Calculated properties

Crystal & Symmetry & Method & net magnetic moment μ [μB/atom] \\
\hline
yttrium palladium silicide Y$_6$Pd$_{16}$Si$_7$ & Fm-3m & r2SCAN & 0.00 \\
CsNaWOF$_6$ & Cmc2$_1$ & r2SCAN & 0.00 \\
LaYO2(O2) & P21/m & r2SCAN & 0.00 \\
titanium cobalt germanide Ti$_4$Co$_7$Ge & P-3m1 & r2SCAN & 0.00 \\
Hg8AlSbSi2Te16 & P-4 & r²SCAN+rVV10 & 0.00 \\
CaSc$_2$Zr$_6$C$_4$O$_8$ & P-3m1 & r2SCAN & 0.00 \\
chromium silicide Cr$_2$Si & I4/mcm & r2SCAN & 0.00 \\
LiCu$_{15}$Zn$_8$Sn$_8$OTe$_7$Se$_{24}$ & P1 & HSEsol & 0.00 \\